Compound & Symmetry & Case & Method & Remark & Result \\
\hline
HfSiO4 & I41/amd & N on O's site next to N on O's site, charge +1, spin 1/2, about C1 symmetry, nucleus: Si with 3 O at 1.60 to 1.61 Å and 1 N at 1.78 Å, 1.78 Å from the atom with the most spin & HSE06 & a lower, rearranged state exists & net spin on the atom (in its Voronoi cell) 0.010 electrons; net s spin on the atom (in its PAW sphere) -0.003 electrons; net p spin on the atom (in its PAW sphere) -0.004 electrons; net d spin on the atom (in its PAW sphere) 0.005 electrons \\
H$_3$O⁺-assisted hydrolysis of SiF$_3$–OSiH$_3$ (a cluster mimicking SiO$_2$) at the Si–O bond in water & - & 4 additional explicit water molecules, 1 M etchant, associative mechanism & ωB97M-V/C-PCM//B3LYP-D4 & this method missed its lab check; the change with temperature is unreliable; probably too high, as the hydronium must stay beside the bond & log10 of the Eyring rate per bond in s⁻¹ (80 °C, 1 mol/L of etchant) 1.2; log10 of the Eyring rate per bond in s⁻¹ (160 °C, 1 mol/L of etchant) 1.6 \\
amorphous InGaZnO_x (In/Ga/Zn molar ratio 1/4/1) & - & O atom (bonded to 1 In, 1 Ga and 1 Zn; 2.86 Å from the defect) at an O vacancy holding one H (charge +1; as H on metal; the missing O was bonded to 1 In and 2 Ga; nearest metals Ga at 2.0 Å, In at 2.1 Å, Ga at 2.2 Å, Ga at 3.1 Å and In at 3.6 Å) & r2SCAN & not checked against measurements; a learned potential made the glass; without the cell's charged background, about 0.2 eV higher per unit of positive charge; with the core hole its sign may differ & initial-state O 1s binding-energy shift (relative to its element's mean in the defect-free film) -0.38 eV; initial-state O 1s binding-energy shift (relative to the same atom without the defect) 0.22 eV \\
ordered inverse spinel zinc orthostannate & P4$_1$22, no. 91 & interstitial Mo atom & DD-RSH-CAM & this charge state isn't settled & distance from the Mo atom to its nearest neighbour, O (charge +6) 1.76 Å; distance from the Mo atom to its nearest neighbour, O (charge +5) 1.88 Å \\
the reaction (CH3)2NNH2* → N(CH3)2* + NH2* on Mo(110) precovered with 2.3 (Cp) per nm² & - & 1.75 nm² cell & optB88-vdW//rev-vdW-DF2 & the same calculation in rev-vdW-DF2 missed its lab check on clean surfaces' barriers & activation barrier from the adsorbed reactant 0.19 eV \\
zinc-blende gallium arsenide & F$\bar{4}$3m, no. 216 & O–As complex (O$_\text{As}$–As$_\text{Ga}$), charge 0, spin 1/2, about C3v symmetry, nucleus: As with 3 As at 2.49 Å, part of the defect and with the most spin & r²SCAN on HSE06 geometries & this charge is never the stable one; the cell is far too small for this state & quadrupole coupling eQVzz/h of ⁷⁵As -134 MHz; net spin on the atom (in its Voronoi cell) 0.076 electrons \\
Si-O bond breaking by OH⁻(aq) in SiO$_2$ modeled as a Si(OSiH$_3$)(OH)$_2$-OSiH$_3$ cluster & - & +1 explicit H2O, [etchant] = 1 M, associative route & ωB97M-V/C-PCM//B3LYP-D4 & this method missed its lab check; with so few waters the barrier may be far off & Gibbs energy barrier at 25 °C (largest rise from the reactants or any minimum reached first) 46.6 kJ/mol; log10 of the Eyring rate per bond in s⁻¹ (25 °C, 1 mol/L of etchant) 4.6 \\
bare Cu(100) surface & - & Hf atom (bonded to 4 Cl, and to 5 Cu of the surface) of intact adsorbed HfCl4, surface coverage 0.99 nm⁻² & r²SCAN+rVV10 & - & bond length Hf-Cl 2.45 Å; shortest bond length Hf-Cu (to the surface) 2.42 Å; longest bond length Hf-Cu (to the surface) 3.21 Å; height above the adsorbate-free surface's top heavy atom 2.1 Å \\
hydroxylated tetragonal SrTiO$_3$(001) (SrO termination, reconstructed) with Sr-Sr bridging OH and lattice OH, after replacing 6.6 OH per nm² with Cl & - & surface unit cell of 1.21 nm² & HSE06//r²SCAN+rVV10 & a rebuilt layer, which a real surface needn't reach & shift of the vacuum level from the unmodified surface (against the potential deep in the slab) 2.57 eV \\
periclase (magnesium oxide) & - & H–Ga complex (H$_\text{i}$–Ga$_\text{Mg}$), lowest formation energy configuration for each q & r2SCAN & the pair may not be bound; not checked against measurements & lowest principal value of the elastic dipole (positive if it expands the crystal) (charge +2, Fermi level at the valence band top) 2.4 eV; middle principal value of the elastic dipole (positive if it expands the crystal) (charge +2, Fermi level at the valence band top) 8.1 eV; highest principal value of the elastic dipole (positive if it expands the crystal) (charge +2, Fermi level at the valence band top) 8.1 eV \\
Ti2AlN & P63/mmc & Cl migration by the interstitial mechanism, at the highest saddle for diffusion within the (001) plane, Cl next to 3 Al and 3 Ti and 1 N & r2SCAN & - & vibrational energy ħω of Cl in the fixed host (lowest of three modes) 30 meV; vibrational energy ħω of Cl in the fixed host (middle of three modes) 31 meV; vibrational energy ħω of Cl in the fixed host (highest of three modes) 36 meV \\
the reaction MoO2Br2* → MoOBr2* + O* on Si-terminated tetragonal MoSi2(112) precovered with 6.5 Br per nm² & - & 1.24 nm² cell & RPBE//rev-vdW-DF2 & the layer has a lower arrangement that the search missed; the saddle has no imaginary mode on a rigid slab; the surface itself rearranges & energy of the transition state relative to the gas-phase reactant 1.86 eV; energy of the transition state less that on the clean surface, both relative to the gas 2.89 eV \\
otherwise clean InP(111)A 2×2 surface & - & reaction AsH3(g) + Cl* → AsH2* + HCl(g) (exchange with a surface group; the molecule's H atom bonds to the surface group's Cl atom, and the rest of the molecule stays on the surface) at a surface In atom, H bonded to a neighbouring P, A = 1.80 nm² per cell & ωB97M-V//r²SCAN+rVV10 & not checked against measurements & adsorption energy before reaction (negative if bound) -0.57 eV; reaction energy (from the separated reactants to the separated products) 0.99 eV; reaction energy (from the separated reactants to the adsorbed products, before desorption) 0.51 eV; desorption energy of the gaseous product 0.48 eV \\
gaseous AlHF2 & - & name: difluorohydridoaluminium & G0W0@ωB97X-D3(BJ)//ωB97X-D3(BJ) & not checked against measurements & binding energy of occupied level 2 (counted from the highest, with levels of like energy grouped) 15.3 eV; binding energy of occupied level 3 (counted from the highest, with levels of like energy grouped) 15.9 eV; binding energy of occupied level 4 (counted from the highest, with levels of like energy grouped) 16.5 eV; binding energy of occupied level 5 (counted from the highest, with levels of like energy grouped) 17.6 eV; binding energy of occupied level 6 (counted from the highest, with levels of like energy grouped) 36.7 eV \\
the gas-phase silylation IrCl3 + SiHCl3 → Ir(SiCl3)Cl2 + HCl & - & - & transition-state theory with Eckart tunneling on r²SCAN-D4//ωB97X-D3(BJ) & not checked against measurements; overstated, as the saddle lies below the reactants; strong spin-orbit coupling is left out & log10 of the rate constant in cm³ molecule⁻¹ s⁻¹ (100 °C, high-pressure limit) -9.6; log10 of the rate constant in cm³ molecule⁻¹ s⁻¹ (200 °C, high-pressure limit) -9.6; log10 of the rate constant in cm³ molecule⁻¹ s⁻¹ (300 °C, high-pressure limit) -9.7; log10 of the rate constant in cm³ molecule⁻¹ s⁻¹ (400 °C, high-pressure limit) -10.2 \\
beta-gallium oxide & C2/m, no. 12 & Zn–Al complex (Zn$_\text{Ga}$–Al$_\text{Ga}$), charge 0, spin 1/2, on the Ga site with 4 O at a mean 1.84 Å and the Ga site with 6 O at a mean 2.00 Å, about C1 symmetry, nucleus: O with 1 Ga at 1.91 Å, 1 Al at 1.96 Å and 1 Zn at 2.03 Å, with the most spin & PBEsol on HSE06 geometries & - & isotropic ¹⁷O hyperfine coupling a -29.6 MHz; axial ¹⁷O hyperfine coupling b (A∥ = a + 2b) -75.3 MHz; quadrupole coupling eQVzz/h of ¹⁷O -4.60 MHz; net spin on the atom (in its Voronoi cell) 0.489 electrons \\
hydroxylated α-cristobalite SiO$_2$(101) (single silanols, 4.9 OH/nm²) & - & band of the antisymmetric Si-Cl stretch of Cl bonded to Si (mixed with the skeletal bend at Si bonded to three Cl and O; 3 modes per cell) at the reacting site after the step Hf-O-H* + SiCl4 → Hf-O-SiCl3* + HCl (earlier: HfCl4 binds at O-H and loses Cl as HCl, then H2O replaces the grafted group's Cl with OH, releasing HCl (three times)), 1.6 nm² supercell & r²SCAN+rVV10 & the product may have lower forms & mean length of the stretching bonds 2.032 Å; Cartesian force constant between the bond's two atoms (along the bond) 15.2 eV/Å²; share of the named motion in the band 54 % \\
tantalum nitride & P$\bar{6}$2m, no. 189 & Ir incorporated on the N sublattice & optB86b-vdW on r²SCAN geometries & not checked against measurements; may not be converged with the cell's size & solution energy (against bulk Ir and N2) 8.06 eV \\
amorphous InGaZnO_x (In/Ga/Zn molar ratio 1/2/1) & - & Zn atom (bonded to 3 O; to 4 O without the defect; 2.65 Å from the defect) at an O vacancy (charge +2; the missing O was bonded to 1 In, 1 Ga and 2 Zn; nearest metals Ga at 2.5 Å, In at 2.6 Å, Zn at 2.6 Å, Zn at 3.4 Å and Ga at 3.5 Å) & r2SCAN & such values missed their lab check; a learned potential made the glass & quadrupole coupling C_Q of ⁶⁷Zn 51.4 MHz; field-gradient asymmetry η 0.33 \\
the reaction (CH3)2NNH2* → N(CH3)2* + NH2* on Rh(111) precovered with 1.3 hfac per nm² & - & 1.57 nm² cell, hfac: hexafluoroacetylacetonate & rev-vdW-DF2 & - & N-N distance in the transition state (breaking bond) 2.55 Å; magnitude of the transition state's imaginary frequency (rigid slab) 119 cm-1; net Bader charge on the adsorbate in the transition state -0.07 e; zero-point correction to the forward barrier -0.17 eV \\
La substituting for Hf paired with an O vacancy at the 180° domain wall on (110) in polar orthorhombic (Pca2₁) Hf$_{0.5}$Zr$_{0.5}$O$_2$ & - & tetragonal pattern reversed, polar layers in register, cations ordered in planes alternating along c, charge +1, defect at (0, 0, 0) and (0.25, -0.25, -0.25) of the non-polar parent cell, 3-fold O site, one defect per 74 Å² of wall, wall moving with O crossing the cation plane & r²SCAN+rVV10 & not checked against measurements; depends on the cell's width & barrier for the same area of wall without the defect 0.245 eV \\
aqueous reaction with reactants HF and Sn(OH)$_3$(OSnF$_3$) and products SnF$_4$ and Sn(OH)$_4$ & - & undissociated species, c = 1 mol/L, pure H2O as implicit solvent only & ωB97M-V/SMD//B3LYP-D4 & checked against only a few measurements; the continuum hydrates HF too weakly & Gibbs energy of reaction at 25 °C -8.6 kJ/mol; electronic energy of reaction 4.5 kJ/mol \\
β-silicon nitride & P6$_3$/m, no. 176 & vacancy–Hf complex (V$_\text{N}$–Hf$_\text{Si}$), N site with Si coordination number 3 and average bond distance 1.73 Å, supercell moment 0 μB for charge -1, 1 μB for charge -2, metastable atomic arrangement for charge -2 & HISS & such barriers missed their lab check, and real ones can be far lower & classical capture barrier from the configuration-coordinate curves (electron capture at charge -1) 0.04 eV; Marcus capture barrier (electron capture at charge -1) 0.04 eV \\
am-In$_2$O$_3$ & - & O atom (bonded to 3 In; 3.83 Å from the defect) at an O vacancy (charge +2; the missing O was bonded to 4 In; nearest metals In at 2.2 Å, In at 2.6 Å, In at 2.7 Å, In at 2.8 Å and In at 3.6 Å) & LAK on r²SCAN geometries & such values missed their lab check; a learned potential made the glass; includes a lasting rearrangement of the glass & quadrupole coupling C_Q of ¹⁷O 4.95 MHz \\
amorphous InGaZnO_x (In/Ga/Zn molar ratio 1/3/2) & - & Zn atom (bonded to 4 O; 3.90 Å from the defect) at interstitial H (charge +1; as a hydroxyl; nearest metals Ga at 2.3 Å, Ga at 2.4 Å, Zn at 2.5 Å, Zn at 2.9 Å and Ga at 3.1 Å) & LAK on r²SCAN geometries & such values missed their lab check; a learned potential made the glass; includes a lasting rearrangement of the glass & quadrupole coupling C_Q of ⁶⁷Zn -6.4 MHz \\
an N dangling bond (backed by two Ga and one Al) with added F near the interface of Al2O3 on Al0.25Ga0.75N(0001) & - & 1.3 Å into the Al0.25Ga0.75N from interface 2, the N face, (000-1), of Al0.25Ga0.75N against Al2O3 & TASK & one site in one model; a lower structure may be missing; the passivant doesn't stay bonded at the defect; the defect moves or rebonds away from this site; the same calculation in HSE06 missed its lab check & transition level above valence band of Al0.25Ga0.75N (0/-1) 0.58 eV; transition level above valence band of Al0.25Ga0.75N (-1/-2) 1.53 eV \\
ordered Hf$_{0.5}$Zr$_{0.5}$O$_2$ & Pc, no. 7 & Y–Ga complex (Y$_\text{Zr}$–Ga$_\text{Hf}$), polar orthorhombic phase, Hf and Zr in alternate (001) planes, charge -1, spin 1/2, about C1 symmetry, nucleus: Hf with 7 O at 2.03 to 2.28 Å, 4.58 Å from the atom with the most spin & HSE06 & this charge is never the stable one; the isotropic part lacks core polarization & principal ¹⁷⁷Hf hyperfine value (smallest in size) 2.87 MHz; principal ¹⁷⁷Hf hyperfine value (middle in size) 2.92 MHz; principal ¹⁷⁷Hf hyperfine value (largest in size) 6.09 MHz \\
gaseous Cu(C8H23Si3)(C11H20N2) (C8H23Si3 has SMILES CC[Si-]([Si](C)(C)C)[Si](C)(C)C, C11H20N2 has SMILES CC(C)(C)n1[c-][n+](C(C)(C)C)cc1) & - & corresponding to the crystal of space group P$\bar{1}$ with a primitive cell of 2 formula units & rev-vdW-DF2 & - & dipole moment 8.82 D; lowest harmonic wavenumber 12 cm-1; mean Cu-C bond length 1.925 Å; mean Cu-Si bond length 2.263 Å \\
wurtzite GaN & P63mc & Al on Ga's site next to Mn on Ga's site, charge +1, spin 3/2, about C1 symmetry, nucleus: Ga with 4 N at 1.93 to 2.00 Å, 3.22 Å from the atom with the most spin & DD-PBE0 on HSE06 geometries & - & quadrupole coupling eQVzz/h of ⁶⁹Ga 15.1 MHz; net spin on the atom (in its Voronoi cell) 0.011 electrons \\
amorphous InGaO_x (In/Ga = 2/1) & - & O atom (bonded to 2 In and 2 Ga; 3.91 Å from the defect) at interstitial H (charge +1; as a hydroxyl; nearest metals Ga at 2.4 Å, Ga at 2.4 Å, Ga at 2.4 Å, In at 2.8 Å and In at 2.9 Å) & LAK on r²SCAN geometries & such values missed their lab check; a learned potential made the glass & quadrupole coupling C_Q of ¹⁷O 3.21 MHz \\
silicon & P6$_3$/mmc, no. 194 & brittle cleavage parallel to the (0001) crystallographic plane, lonsdaleite-type (2H) structure, cleaved between planes 2.37 Å apart & PBEsol on rescaled r²SCAN geometries & not checked against measurements; may depend on the slab's thickness & relaxed work of separation (both faces together, in the 1×1 cell) 3.35 J/m² \\
amorphous InGaO_x (In/Ga = 1/2) & - & O atom (bonded to 1 In and 2 Ga; 3.68 Å from the defect) at interstitial H (charge -1; as a hydroxyl; nearest metals Ga at 2.3 Å, Ga at 2.5 Å, In at 2.5 Å, Ga at 2.9 Å and In at 3.0 Å) & r2SCAN & such values missed their lab check; a learned potential made the glass; metals trap two of the electrons, and in HSE06 such forms are almost never as stable as charge +1; includes a lasting rearrangement of the glass & quadrupole coupling C_Q of ¹⁷O 4.56 MHz; field-gradient asymmetry η 0.61 \\